We ran r2SCAN+SOC on hexagonal Ti₄PbSiC₂ (P6̄m2, No. 187) and found that its ΔH_f is -0.79 eV/atom.
When MgSc4Ag2Zn (R-3m) is calculated with PET-OMat-S (machine-learned potential), the G_H is 28.93 GPa, the modulus of elasticity (Hill average) is 75.97 GPa, the C11 is 115.7 GPa, the C12 is 50.03 GPa, the C13 is 37.53 GPa and the C33 is 128.0 GPa.